compound	space group	system	method	remark	result
Zr3S4Te2	P3m1, #156	-	MVS	-	density of states within about 0.2 eV of the Fermi energy 0.153 states/eV per atom
Sr2Zn2GeSn	P-6m2, #187	in the Ba2Zn2GeSn lattice	MS2	doubtful	density of states within about 0.2 eV of the Fermi energy 0.303 states/eV per atom
Pb5Si3	P-43m	-	DFT-HSE06	-	density of states within about 0.2 eV of the Fermi energy 0.103 states/eV per atom
Ti3Ir2CuGa2Al	Amm2, #38	-	DFT-PBEsol	-	density of states within about 0.2 eV of the Fermi energy 0.440 states/eV per atom; G_VRH 92.45 GPa; Hill Young's modulus EH 236.8 GPa; Poisson's ratio (Hill) 0.281; polycrystalline longitudinal sound velocity 5.612 km/s; shear sound speed (polycrystalline) 3.098 km/s